Calculations on the (101) facet of tetragonal zirconium oxysulfide (space group P4/nmm, #129) (9.3 Å film) with r2SCAN+D3(BJ)-ATM yield an ionization energy of 5.6 eV.